Simulation summary

We ran r2SCAN+rVV10 on triclinic C10H8MnN6O4S2 [No. 2] and found that its N 2p PDOS per atom integrated over occupied states is 2.8, its mean energy of the filled nitrogen 2p states measured from the valence band edge is -6.41 eV, its H 1s PDOS per atom integrated over occupied states is 0.6, its mean energy of the filled hydrogen 1s states measured from the valence band edge is -7.78 eV, its S 3p PDOS per atom integrated over occupied states is 4.3 and its mean energy of the filled sulfur 3p states measured from the valence band edge is -2.58 eV. We ran r2SCAN meta-GGA on orthorhombic Zr6AgZn5 [No. 71] and found that its Zr 4d PDOS per atom integrated over occupied states is 3.5, its occupied Zr 4d band center relative to the Fermi level is -1.56 eV, its Ag 4d PDOS per atom integrated over occupied states is 9.7, its occupied Ag 4d band center relative to the Fermi level is -5.23 eV, its Zn 3d PDOS per atom integrated over occupied states is 9.9 and its occupied Zn 3d band center relative to the Fermi level is -7.17 eV. We ran r2SCAN meta-GGA on triclinic Ag3AuSe3 [No. 2] and found that its Ag 4d PDOS per atom integrated over occupied states is 9.7, its occupied Ag 4d band center relative to the Fermi level is -4.16 eV, its Au 5d PDOS per atom integrated over occupied states is 9.5, its occupied Au 5d band center relative to the Fermi level is -3.82 eV, its Se 4p PDOS per atom integrated over occupied states is 4.6 and its occupied Se 4p band center relative to the Fermi level is -3.05 eV. When hexagonal Y3Mg3RhGa2 [No. 189] is calculated with r2SCAN meta-GGA, the Y 4d PDOS per atom integrated over occupied states is 2.1, the occupied Y 4d band center relative to the Fermi level is -1.53 eV, the Rh 4d PDOS per atom integrated over occupied states is 8.8, the occupied Rh 4d band center relative to the Fermi level is -2.00 eV, the Ga 4s PDOS per atom integrated over occupied states is 1.3 and the occupied Ga 4s band center relative to the Fermi level is -6.06 eV. When monoclinic La6Cu2Sn7 [No. 12] is calculated with r2SCAN meta-GGA, the Sn 5s PDOS per atom integrated over occupied states is 1.4, the occupied Sn 5s band center relative to the Fermi level is -7.37 eV, the Sn 5p PDOS per atom integrated over occupied states is 2.8 and the occupied Sn 5p band center relative to the Fermi level is -2.21 eV. When tetragonal Zr2RhGe2 [No. 127] is calculated with r2SCAN meta-GGA, the Ge 4p PDOS per atom integrated over occupied states is 2.9 and the occupied Ge 4p band center relative to the Fermi level is -3.80 eV. When orthorhombic La5ScZn6 [No. 71] is calculated with r2SCAN meta-GGA, the La 5d PDOS per atom integrated over occupied states is 2.7, the occupied La 5d band center relative to the Fermi level is -1.58 eV, the La 4f PDOS per atom integrated over occupied states is 0.2, the occupied La 4f band center relative to the Fermi level is -0.92 eV, the Sc 3d PDOS per atom integrated over occupied states is 1.9 and the occupied Sc 3d band center relative to the Fermi level is -1.31 eV. When C5H3BrOS [P21/c] is calculated with r2SCAN+rVV10, the S 3p PDOS per atom integrated over occupied states is 3.7, the mean energy of the filled sulfur 3p states measured from the valence band edge is -3.29 eV, the Br 4p PDOS per atom integrated over occupied states is 5.0 and the mean energy of the filled bromine 4p states measured from the valence band edge is -2.25 eV. When orthorhombic Y4Se3S [No. 65] is calculated with r2SCAN meta-GGA, the Y 4d PDOS per atom integrated over occupied states is 2.2, the Se 4p PDOS per atom integrated over occupied states is 4.6, the occupied Se 4p band center relative to the Fermi level is -5.11 eV, the S 3p PDOS per atom integrated over occupied states is 4.5 and the occupied S 3p band center relative to the Fermi level is -5.81 eV. When LaAgPF [P4/nmm] is calculated with r2SCAN meta-GGA, the La 5d PDOS per atom integrated over occupied states is 1.6, the mean energy of the filled lanthanum 5d states measured from the valence band edge is -4.11 eV, the La 4f PDOS per atom integrated over occupied states is 0.2, the mean energy of the filled lanthanum 4f states measured from the valence band edge is -2.94 eV, the Ag 4d PDOS per atom integrated over occupied states is 9.8 and the mean energy of the filled silver 4d states measured from the valence band edge is -4.94 eV. When rhombohedral Y8Ge3Se4S [No. 166] is calculated with r2SCAN meta-GGA, the Y 4d PDOS per atom integrated over occupied states is 2.0, the Ge 4s PDOS per atom integrated over occupied states is 1.3, the occupied Ge 4s band center relative to the Fermi level is -8.44 eV, the Ge 4p PDOS per atom integrated over occupied states is 3.3, the occupied Ge 4p band center relative to the Fermi level is -1.96 eV and the Se 4p PDOS per atom integrated over occupied states is 4.7. We ran r2SCAN meta-GGA on tetragonal SrAu5Al [No. 119] and found that its Au 5d PDOS per atom integrated over occupied states is 9.7, its occupied Au 5d band center relative to the Fermi level is -4.68 eV, its Al 3p PDOS per atom integrated over occupied states is 2.5 and its occupied Al 3p band center relative to the Fermi level is -3.94 eV. We ran r2SCAN meta-GGA on cubic Sc3SnB [No. 221] and found that its B 2p PDOS per atom integrated over occupied states is 2.8 and its occupied B 2p band center relative to the Fermi level is -1.50 eV. We ran r2SCAN+rVV10 on monoclinic Ni3PdSe8 [No. 12] and found that its Ni 3d PDOS per atom integrated over occupied states is 8.6, its occupied Ni 3d band center relative to the Fermi level is -2.95 eV, its Pd 4d PDOS per atom integrated over occupied states is 8.7, its occupied Pd 4d band center relative to the Fermi level is -4.27 eV, its Se 4p PDOS per atom integrated over occupied states is 4.3 and its occupied Se 4p band center relative to the Fermi level is -3.54 eV. When tetragonal Ba4Sb2N [No. 139] is calculated with r2SCAN+rVV10, the N 2p PDOS per atom integrated over occupied states is 4.5 and the occupied N 2p band center relative to the Fermi level is -1.43 eV. When Ba3In4 [Immm] is calculated with r2SCAN meta-GGA, the Ba 5p PDOS per atom integrated over occupied states is 6.0, the occupied Ba 5p band center relative to the Fermi level is -14.15 eV, the In 5s PDOS per atom integrated over occupied states is 1.3, the occupied In 5s band center relative to the Fermi level is -5.24 eV, the In 5p PDOS per atom integrated over occupied states is 2.7 and the occupied In 5p band center relative to the Fermi level is -1.53 eV. We ran r2SCAN+U on triclinic La4MgMn3O12 [No. 2] and found that its O 2p PDOS per atom integrated over occupied states is 4.9 and its occupied O 2p band center relative to the Fermi level is -3.97 eV. When Lu-123 (Ba2LuCu3O7) is calculated with r2SCAN meta-GGA, the Cu 3d PDOS per atom integrated over occupied states is 9.2, the occupied Cu 3d band center relative to the Fermi level is -2.82 eV, the O 2p PDOS per atom integrated over occupied states is 5.2 and the occupied O 2p band center relative to the Fermi level is -2.81 eV. We ran r2SCAN+rVV10 on triclinic C7H6CuMo2N4O7 [No. 2] and found that its Cu 3d PDOS per atom integrated over occupied states is 9.2, its mean energy of the filled copper 3d states measured from the valence band edge is -2.11 eV, its Mo 4d PDOS per atom integrated over occupied states is 3.4, its mean energy of the filled molybdenum 4d states measured from the valence band edge is -4.26 eV, its C 2p PDOS per atom integrated over occupied states is 2.5 and its mean energy of the filled carbon 2p states measured from the valence band edge is -5.36 eV. When monoclinic Tl3LaNp2S6 [No. 12] is calculated with r2SCAN+rVV10, the Tl 6s PDOS per atom integrated over occupied states is 1.9, the mean energy of the filled thallium 6s states measured from the valence band edge is -5.02 eV, the Tl 6p PDOS per atom integrated over occupied states is 0.9, the La 5d PDOS per atom integrated over occupied states is 1.7, the La 4f PDOS per atom integrated over occupied states is 0.2 and the mean energy of the filled lanthanum 4f states measured from the valence band edge is -2.30 eV. When orthorhombic Fe6Pd5Pt [No. 71] is calculated with r2SCAN meta-GGA, the Fe 3d PDOS per atom integrated over occupied states is 6.5, the occupied Fe 3d band center relative to the Fermi level is -3.23 eV, the Pd 4d PDOS per atom integrated over occupied states is 9.3, the occupied Pd 4d band center relative to the Fermi level is -3.52 eV, the Pt 5d PDOS per atom integrated over occupied states is 9.1 and the occupied Pt 5d band center relative to the Fermi level is -3.78 eV. We ran r2SCAN meta-GGA on tetragonal La2ZrPt3Si4 [No. 115] and found that its La 5d PDOS per atom integrated over occupied states is 2.2, its occupied La 5d band center relative to the Fermi level is -2.79 eV, its La 4f PDOS per atom integrated over occupied states is 0.2, its occupied La 4f band center relative to the Fermi level is -1.81 eV, its Zr 4d PDOS per atom integrated over occupied states is 3.1 and its occupied Zr 4d band center relative to the Fermi level is -2.16 eV. We ran r2SCAN meta-GGA on orthorhombic TiRhCu [No. 62] and found that its Ti 3d PDOS per atom integrated over occupied states is 2.8, its occupied Ti 3d band center relative to the Fermi level is -2.48 eV, its Rh 4d PDOS per atom integrated over occupied states is 8.4, its occupied Rh 4d band center relative to the Fermi level is -3.19 eV, its Cu 3d PDOS per atom integrated over occupied states is 9.7 and its occupied Cu 3d band center relative to the Fermi level is -3.25 eV. We ran r2SCAN+rVV10 on monoclinic C15H12BrN3O [No. 4] and found that its C 2p PDOS per atom integrated over occupied states is 2.8, its mean energy of the filled carbon 2p states measured from the valence band edge is -4.39 eV, its H 1s PDOS per atom integrated over occupied states is 0.7, its mean energy of the filled hydrogen 1s states measured from the valence band edge is -5.27 eV, its O 2p PDOS per atom integrated over occupied states is 4.6 and its mean energy of the filled oxygen 2p states measured from the valence band edge is -3.21 eV. When rhombohedral GaAlO3 [No. 155] is calculated with r2SCAN meta-GGA, the O 2p PDOS per atom integrated over occupied states is 5.0 and the mean energy of the filled oxygen 2p states measured from the valence band edge is -2.39 eV. We ran r2SCAN meta-GGA on monoclinic Sc2RhGe [No. 11] and found that its Ge 4p PDOS per atom integrated over occupied states is 3.3 and its occupied Ge 4p band center relative to the Fermi level is -2.77 eV. We ran r2SCAN meta-GGA on cubic TiRhPdIn [No. 216] and found that its Ti 3d PDOS per atom integrated over occupied states is 2.7, its occupied Ti 3d band center relative to the Fermi level is -2.41 eV, its Rh 4d PDOS per atom integrated over occupied states is 8.4, its occupied Rh 4d band center relative to the Fermi level is -2.76 eV, its Pd 4d PDOS per atom integrated over occupied states is 9.3 and its occupied Pd 4d band center relative to the Fermi level is -3.79 eV. We ran r2SCAN meta-GGA on rhombohedral ZrNi4Ga2Al [No. 166] and found that its Ga 4p PDOS per atom integrated over occupied states is 2.6, its occupied Ga 4p band center relative to the Fermi level is -3.76 eV, its Al 3p PDOS per atom integrated over occupied states is 2.3 and its occupied Al 3p band center relative to the Fermi level is -4.83 eV. When monoclinic Ca2Pt2ZnSn3 [No. 8] is calculated with r2SCAN meta-GGA, the Pt 5d PDOS per atom integrated over occupied states is 9.2, the occupied Pt 5d band center relative to the Fermi level is -3.64 eV, the Zn 3d PDOS per atom integrated over occupied states is 10, the occupied Zn 3d band center relative to the Fermi level is -7.32 eV, the Sn 5s PDOS per atom integrated over occupied states is 1.6 and the occupied Sn 5s band center relative to the Fermi level is -7.72 eV. We ran r2SCAN+rVV10 on monoclinic TaV2Te6 [No. 12] and found that its Ta 5d PDOS per atom integrated over occupied states is 3.9, its occupied Ta 5d band center relative to the Fermi level is -2.82 eV, its V 3d PDOS per atom integrated over occupied states is 3.9, its occupied V 3d band center relative to the Fermi level is -1.54 eV, its Te 5s PDOS per atom integrated over occupied states is 1.8 and its occupied Te 5s band center relative to the Fermi level is -11.12 eV. We ran r2SCAN meta-GGA on orthorhombic BaPtAl4 [No. 51] and found that its Ba 5p PDOS per atom integrated over occupied states is 5.9, its occupied Ba 5p band center relative to the Fermi level is -13.90 eV, its Pt 5d PDOS per atom integrated over occupied states is 9.0, its occupied Pt 5d band center relative to the Fermi level is -5.00 eV, its Al 3p PDOS per atom integrated over occupied states is 2.3 and its occupied Al 3p band center relative to the Fermi level is -3.61 eV. When tetragonal Ca2Pd3Ga4Sn [No. 115] is calculated with r2SCAN meta-GGA, the Sn 5s PDOS per atom integrated over occupied states is 1.2, the occupied Sn 5s band center relative to the Fermi level is -7.92 eV, the Sn 5p PDOS per atom integrated over occupied states is 2.8 and the occupied Sn 5p band center relative to the Fermi level is -3.68 eV.